Simulation summary

Na₅InO₄ [P2/m] / r2SCAN meta-GGA / mean first-shell distance ⟨R⟩ for the Na site: 2.462 Å